Simulation summary

When MgIn$_3$Ga$_2$O$_8$ (space group No. 44) is calculated with AM05 (remark: doubtful: it includes the strain energy of another functional's geometry), the excess enthalpy over a mechanical mixture of F$\bar{4}$3m MgGa$_5$O$_8$ and F$\bar{4}$3m MgIn$_5$O$_8$ is 16.35 meV per atom.